Simulation summary

Q: What does r2SCAN shifted to the HSE06 gap give for Cs2NiH4 [I4/mmm]?
A: The refractive index at long wavelengths is 1.70, the electronic permittivity is 2.90, the refractive index at 589 nm is 1.77, the birefringence at long wavelengths is 0.024, the birefringence at 589 nm is 0.079 and the Abbe number is 10.

Q: What does r2SCAN+rVV10 shifted to the HSE06 gap give for Rb2KZnBr5 [I4/mcm]?
A: The refractive index at long wavelengths is 1.72, the electronic permittivity is 2.95, the refractive index at 589 nm is 1.75, the birefringence at long wavelengths is 0.005, the birefringence at 589 nm is 0.006 and the Abbe number is 35.

Task: estimate the r2SCAN shifted to the HSE06 gap result for Pd2P2O7 [C2/m].
Answer: refractive index at long wavelengths 1.93, electronic permittivity 3.73, refractive index at 589 nm 2.01, birefringence at long wavelengths 0.351, birefringence at 589 nm 0.423 and Abbe number 13

Q: What does r2SCAN+rVV10 shifted to the HSE06 gap give for C6H4MoN6O8Zn2 [I-42m]?
A: The refractive index at long wavelengths is 1.70, the electronic permittivity is 2.90, the refractive index at 589 nm is 1.78, the birefringence at long wavelengths is 0.186, the birefringence at 589 nm is 0.277 and the Abbe number is 11.

Q: What does r2SCAN shifted to the HSE06 gap give for TlGd2CuS4 [Cmcm]?
A: The refractive index at long wavelengths is 2.58, the electronic permittivity is 6.66, the refractive index at 589 nm is 2.80, the birefringence at long wavelengths is 0.073, the birefringence at 589 nm is 0.090 and the onset of direct absorption at 1 per μm is 2.75 eV.

Task: estimate the r2SCAN+rVV10 shifted to the HSE06 gap result for Sr2USe4 [Pbam].
Answer: refractive index at long wavelengths 2.28, electronic permittivity 5.18, refractive index at 589 nm 2.39, birefringence at long wavelengths 0.071, birefringence at 589 nm 0.114 and onset of direct absorption at 1 per μm 2.79 eV

Q: What does r2SCAN+U shifted to the HSE06 gap give for GaNbVO6 [P42nm]?
A: The refractive index at long wavelengths is 2.32, the electronic permittivity is 5.39, the refractive index at 589 nm is 2.42, the birefringence at long wavelengths is 0.047, the birefringence at 589 nm is 0.044 and the Abbe number is 18.

Task: estimate the r2SCAN+rVV10 shifted to the HSE06 gap result for K3Sm2DyS6 [C2/m].
Answer: refractive index at long wavelengths 2.17, electronic permittivity 4.70, refractive index at 589 nm 2.27, birefringence at long wavelengths 0.112, birefringence at 589 nm 0.141 and Abbe number 15

Q: What does r2SCAN+rVV10 shifted to the HSE06 gap give for La2ZnSnSe5 [Cmc21]?
A: The refractive index at long wavelengths is 3.14, the electronic permittivity is 9.86, the refractive index at 589 nm is 3.78, the birefringence at long wavelengths is 0.015, the birefringence at 589 nm is 0.083 and the onset of direct absorption at 1 per μm is 1.52 eV.

Q: What does r2SCAN shifted to the HSE06 gap give for UNpO5 [C2/c]?
A: The refractive index at long wavelengths is 2.08, the electronic permittivity is 4.32, the refractive index at 589 nm is 2.17, the birefringence at long wavelengths is 0.109, the birefringence at 589 nm is 0.132 and the onset of direct absorption at 1 per μm is 2.57 eV.

Task: estimate the r2SCAN+rVV10 shifted to the HSE06 gap result for Tl2OsCl6 [C2/m].
Answer: refractive index at long wavelengths 2.27, electronic permittivity 5.16, refractive index at 589 nm 2.20, birefringence at long wavelengths 0.179, birefringence at 589 nm 0.557 and onset of direct absorption at 1 per μm 1.48 eV

Task: estimate the r2SCAN+rVV10 shifted to the HSE06 gap result for C6H7BrO4 [P-1].
Answer: refractive index at long wavelengths 1.64, electronic permittivity 2.70, refractive index at 589 nm 1.66, birefringence at long wavelengths 0.068, birefringence at 589 nm 0.071 and Abbe number 52

Q: What does r2SCAN+rVV10 shifted to the HSE06 gap give for Zr2TiS6 [C2/m]?
A: The refractive index at long wavelengths is 3.07, the electronic permittivity is 9.45, the refractive index at 589 nm is 4.03, the birefringence at long wavelengths is 0.502, the birefringence at 589 nm is 0.797 and the onset of direct absorption at 1 per μm is 1.64 eV.

Q: What does r2SCAN+rVV10 shifted to the HSE06 gap give for NaAgNpCl6 [P-31c]?
A: The refractive index at long wavelengths is 1.85, the electronic permittivity is 3.44, the refractive index at 589 nm is 1.91, the birefringence at long wavelengths is 0.008, the birefringence at 589 nm is 0.006 and the Abbe number is 17.

Q: What does r2SCAN+rVV10 shifted to the HSE06 gap give for LiTlY2Cl8 [P2/m]?
A: The refractive index at long wavelengths is 1.80, the electronic permittivity is 3.24, the refractive index at 589 nm is 1.84, the birefringence at long wavelengths is 0.072, the birefringence at 589 nm is 0.081 and the Abbe number is 30.

Task: estimate the r2SCAN+rVV10 shifted to the HSE06 gap result for C17H15N7O [P-1].
Answer: refractive index at long wavelengths 1.87, electronic permittivity 3.51, refractive index at 589 nm 1.96, birefringence at long wavelengths 0.597, birefringence at 589 nm 0.739 and Abbe number 12

Q: What does r2SCAN+rVV10 shifted to the HSE06 gap give for Cs3Tl2InCl6 [C2/m]?
A: The refractive index at long wavelengths is 1.82, the electronic permittivity is 3.30, the refractive index at 589 nm is 1.87, the birefringence at long wavelengths is 0.013, the birefringence at 589 nm is 0.012 and the Abbe number is 23.

Task: estimate the r2SCAN shifted to the HSE06 gap result for CaPbMgO4 [Imma].
Answer: refractive index at long wavelengths 1.96, electronic permittivity 3.83, refractive index at 589 nm 2.03, birefringence at long wavelengths 0.120, birefringence at 589 nm 0.137 and onset of direct absorption at 1 per μm 3.16 eV

Task: estimate the r2SCAN+rVV10 shifted to the HSE06 gap result for ZrHTeI [R3m].
Answer: refractive index at long wavelengths 3.04, electronic permittivity 9.23, refractive index at 589 nm 3.57, birefringence at long wavelengths 0.200, birefringence at 589 nm 0.424 and onset of direct absorption at 1 per μm 2.38 eV

Q: What does r2SCAN+rVV10 shifted to the HSE06 gap give for YBr2Cl [C2/m]?
A: The refractive index at long wavelengths is 1.81, the electronic permittivity is 3.27, the refractive index at 589 nm is 1.85, the birefringence at long wavelengths is 0.049, the birefringence at 589 nm is 0.055 and the Abbe number is 30.

Q: What does r2SCAN shifted to the HSE06 gap give for CuFeIO6 [Pc]?
A: The refractive index at long wavelengths is 2.33, the electronic permittivity is 5.43, the refractive index at 589 nm is 2.51, the birefringence at long wavelengths is 0.056, the birefringence at 589 nm is 0.038 and the Abbe number is 6.8.

Q: What does r2SCAN shifted to the HSE06 gap + spin-orbit coupling give for Rb4K2BiSb [P-6m2]?
A: The refractive index at long wavelengths is 2.79, the electronic permittivity is 7.79, the refractive index at 589 nm is 2.61, the birefringence at long wavelengths is 0.138, the birefringence at 589 nm is 0.145 and the onset of direct absorption at 1 per μm is 0.53 eV.

Task: estimate the r2SCAN shifted to the HSE06 gap result for PrCdAsO [P4/nmm].
Answer: refractive index at long wavelengths 3.07, electronic permittivity 9.40, refractive index at 589 nm 3.60, birefringence at long wavelengths 0.097, birefringence at 589 nm 0.269 and onset of direct absorption at 1 per μm 1.76 eV

Task: estimate the r2SCAN+U shifted to the HSE06 gap result for BaSr2CrF8 [P-1].
Answer: refractive index at long wavelengths 1.48, electronic permittivity 2.20, refractive index at 589 nm 1.49, birefringence at long wavelengths 0.014, birefringence at 589 nm 0.014 and Abbe number 86

Task: estimate the r2SCAN+rVV10 shifted to the HSE06 gap result for K6O2IBr [P4/mmm].
Answer: refractive index at long wavelengths 1.69, electronic permittivity 2.85, refractive index at 589 nm 1.76, birefringence at long wavelengths 0.000, birefringence at 589 nm 0.000 and onset of direct absorption at 1 per μm 2.32 eV

Q: What does r2SCAN shifted to the HSE06 gap give for Li3Ca2TaO6 [C2/m]?
A: The refractive index at long wavelengths is 1.85, the electronic permittivity is 3.41, the refractive index at 589 nm is 1.88, the birefringence at long wavelengths is 0.061, the birefringence at 589 nm is 0.064 and the Abbe number is 42.

Q: What does r2SCAN+rVV10 shifted to the HSE06 gap give for Rb6Br2Cl3F [C2/m]?
A: The refractive index at long wavelengths is 1.56, the electronic permittivity is 2.42, the refractive index at 589 nm is 1.57, the birefringence at long wavelengths is 0.004, the birefringence at 589 nm is 0.005 and the Abbe number is 47.

Task: estimate the r2SCAN+rVV10 shifted to the HSE06 gap result for C22H28Cd2Cl2N4O6 [P-1].
Answer: refractive index at long wavelengths 1.69, electronic permittivity 2.84, refractive index at 589 nm 1.72, birefringence at long wavelengths 0.278, birefringence at 589 nm 0.319 and Abbe number 26

Q: What does r2SCAN shifted to the HSE06 gap give for Mg2Zr5O12 [P-1]?
A: The refractive index at long wavelengths is 2.02, the electronic permittivity is 4.09, the refractive index at 589 nm is 2.06, the birefringence at long wavelengths is 0.050, the birefringence at 589 nm is 0.054 and the Abbe number is 42.

Q: What does r2SCAN+rVV10 shifted to the HSE06 gap give for SrAgSBr [R-3m]?
A: The refractive index at long wavelengths is 2.11, the electronic permittivity is 4.45, the refractive index at 589 nm is 2.21, the birefringence at long wavelengths is 0.022, the birefringence at 589 nm is 0.036 and the Abbe number is 12.

Task: estimate the r2SCAN shifted to the HSE06 gap result for YCuSc4S8 [R3m].
Answer: refractive index at long wavelengths 2.54, electronic permittivity 6.47, refractive index at 589 nm 2.85, birefringence at long wavelengths 0.001, birefringence at 589 nm 0.010 and onset of direct absorption at 1 per μm 2.18 eV

Task: estimate the r2SCAN shifted to the HSE06 gap result for AgCdAsO4 [Fdd2].
Answer: refractive index at long wavelengths 1.92, electronic permittivity 3.70, refractive index at 589 nm 1.98, birefringence at long wavelengths 0.015, birefringence at 589 nm 0.019 and onset of direct absorption at 1 per μm 2.86 eV